DFT results

| Compound | Symmetry | System | Theory | Remark | Result |
|---|---|---|---|---|---|
| orthorhombic V2O5 | Pmmn, No. 59 | Sb_{V} center, 1 in 8 | DFT (LDA) | doubtful: it includes the strain energy of another functional's geometry | substitution energy 5.53 eV |
| Ga3NAs2 | C2221 | - | DFT-r2SCAN | - | calculated widest gap near the Fermi level 0.641 eV; calculated gap between filled and empty levels 0.641 eV |
| K3TaNb2O9 | Pm, No. 6 | - | r2SCAN+rVV10 | - | calculated widest gap near the Fermi level 2.358 eV; calculated gap between filled and empty levels 2.358 eV |
| Ta3AgAu | I4mm | - | SevenNet-l3i5 (machine-learned potential) | - | volume 18.3 Å³/atom |
| Fe5Ge3 | P63/mcm | In substituting for Ge, 1 in 12 | DFT-r2SCAN | doubtful | net spin moment of the cell 46.99 μB |
| Mg2VI6 | P-1, No. 2 | Cl_{I} center (next to 3 Mg), 1 in 24 | rVV10 | - | net spin moment of the cell 12 μB; largest spin moment on one atom 2.734 μB |
| Cu8Al3 | C2/m, No. 12 | (100) face, 4.0 Å film | DFT-r2SCAN | - | work function 4.48 eV |
| L12 TaRh3 | - | Nb_{Rh} center, 1 in 24 | DFT-r2SCAN | - | substitution energy 0.97 eV |
| YCr2O6 | P-31m, No. 162 | (11-20) face, 9.8 Å film | DFT-HSE06 | - | electron affinity 5.11 eV |
| Gd2Ti2O7 | Fd-3m, No. 227 | P_{O} center (next to 4 Gd), 1 in 28 | SevenNet-l3i5 (machine-learned potential) | - | substitution energy 7.65 eV |
| La6Rh2CoPt | R3, No. 146 | Ag_{Rh} center (next to 1 Co and 6 La), 1 in 8 | r2SCAN+SOC | - | density of states within about 0.4 eV of the Fermi level 0.745 states/eV per atom |
| La5AgZn4 | P4/mmm | - | PET-OMat-S (machine-learned potential) | - | elastic constant C44 29.85 GPa; Poisson's ratio (Hill average) 0.311; longitudinal speed of sound in a polycrystal 3.258 km/s; transverse speed of sound in a polycrystal 1.707 km/s; elastic Debye temperature 189.8 K |